crystal; case; theory; remark; result
2H-aluminum nitride; substitutional Ge impurity at the N site (Ge_{N}), charge +2, spin 3/2, about C3v symmetry, nucleus: N with 4 Al at 1.84 to 1.90 Å, 3.37 Å from the atom with the most spin, mean of 3 alike; HSE06; -; "¹⁴N isotropic hyperfine coupling constant 2.43 MHz; ¹⁴N anisotropic hyperfine constant b (A∥ = a + 2b) 0.91 MHz; ¹⁴N quadrupole coupling constant e²qQ/h 0.21 MHz; EFG asymmetry parameter η 0.47; spin-up minus spin-down electron count in the atom's Voronoi cell 0.048 electrons; N_s↑ − N_s↓ in the atom's PAW sphere 0.003 electrons"
β-silicon nitride; Si–O defect pair (Si_{N}–O_{i}), charge 0, spin 1/2, on the N site with 3 Si at a mean 1.74 Å, about C1 symmetry, nucleus: N with 3 Si at 1.72 to 1.75 Å, 3.33 Å from the atom with the most spin; r²SCAN on HSE06 geometries; "this charge is never the stable one; in a test radical the isotropic part was over 25% off the all-electron value"; "¹⁴N isotropic hyperfine coupling constant 4.70 MHz; ¹⁴N anisotropic hyperfine constant b (A∥ = a + 2b) 1.34 MHz"
wurtzite gallium nitride; Ga interstitial (Ga_{i}), charge +2, spin 1/2, about C3v symmetry, nucleus: N with 4 Ga at 1.93 to 1.95 Å, 5.85 Å from the atom with the most spin, mean of 3 alike; HSE06; -; "¹⁴N isotropic hyperfine coupling constant 3.16 MHz; ¹⁴N anisotropic hyperfine constant b (A∥ = a + 2b) 0.38 MHz; spin-up minus spin-down electron count in the atom's Voronoi cell 0.008 electrons; N_s↑ − N_s↓ in the atom's PAW sphere 0.001 electrons; p-orbital spin population in the atom's PAW sphere 0.005 electrons"
sinoite (disilicon dinitride oxide); vacancy–H defect pair (V_{Si}–H_{i}), charge -2, spin 1/2, about C1 symmetry, nucleus: N with 2 Si at 1.69 to 1.70 Å, with the most spin; DD-PBE0 on HSE06 geometries; -; "¹⁴N isotropic hyperfine coupling constant 41.5 MHz; ¹⁴N anisotropic hyperfine constant b (A∥ = a + 2b) 37.9 MHz; ¹⁴N quadrupole coupling constant e²qQ/h 5.31 MHz; spin-up minus spin-down electron count in the atom's Voronoi cell 0.812 electrons"